Simulation summary

We ran transition-state theory on r2SCAN+rVV10 on the reaction O-H* + Hf(NMe2)4 → O-Hf(NMe2)3* + HNMe2 (Hf(NMe2)4 = tetrakis(dimethylamido)hafnium) at a full inhibitor layer of 1,2,4-triazole (bound by triazole + OH* → C2H2N3* + H2O; 3.4 per nm²) on OH-terminated amorphous SiO2 (4.1 OH nm⁻²) (1.45 nm² periodic slab, gas held at 10 Pa) (remark: not checked against measurements; a higher saddle may lie on the way; an unconfirmed saddle; one patch of a glass that a learned potential made; the slab has a lower form; with estimated vibrations) and found that its log10 of the forward prefactor in s⁻¹ at 250 °C, with the adsorbed state as the initial state is 13.1 and its common logarithm of the forward reaction rate coefficient (per second, from the adsorbed state) at 250 °C is 3.6.

When the reaction Mo(CO)6 → MoC6O6(NH2)* (in which the surface's Si-N bond parts, with what it took from the surface in brackets) at a full inhibitor layer of CF3COOH (bound by CF3COOH + NH2* → C2O2F3* + NH3; 3.4 per nm²) on NH2/NH-terminated amorphous Si3N4 (4.3 NH2/nm², 4.3 NH/nm²) (1.16 nm² periodic slab, gas held at 10 Pa) is calculated with transition-state theory on r2SCAN+rVV10 (remark: not checked against measurements; its edge-sharing tetrahedra may be unusually reactive; one patch of a glass that a learned potential made; the slab has a lower form; with estimated vibrations), the log10 of the forward prefactor in s⁻¹ at 250 °C, with the adsorbed state as the initial state is 12.2 and the common logarithm of the forward reaction rate coefficient (per second, from the adsorbed state) at 250 °C is -9.3.

We ran transition-state theory on r2SCAN+rVV10 on the reaction [S]* + AlMe2(OiPr) → Me* + [S]AlMe(OiPr)* (AlMe2(OiPr) = isopropoxodimethylaluminium) at a full inhibitor layer of butanethiol (bound by BuSH → C4H9* + S* + ½ H2; 2.7 per nm²) on W(110) (clean surface) (1.48 nm² periodic slab, gas held at 10 Pa) (remark: not checked against measurements; an unconfirmed saddle; with estimated vibrations) and found that its log10 of the forward prefactor in s⁻¹ at 250 °C, with the adsorbed state as the initial state is 13.1 and its common logarithm of the forward reaction rate coefficient (per second, from the adsorbed state) at 250 °C is 3.7.

When the reaction [C5H14NSi]* + AlCl3 → Cl* + [C5H14NSi]AlCl2* at a full inhibitor layer of (dimethylamino)trimethylsilane (bound by SiMe3(NMe2) → SiC5H14N* + ½ H2; 1.9 per nm²) on bare Ru(0001) (1.57 nm² cell, gas at 10 Pa) is calculated with transition-state theory on r2SCAN+rVV10 (remark: not checked against measurements; from a constrained structure, not a true saddle; with estimated vibrations), the log10 of the forward prefactor in s⁻¹ at 250 °C, with the adsorbed state as the initial state is 13.1 and the common logarithm of the forward reaction rate coefficient (per second, from the adsorbed state) at 250 °C is -4.4.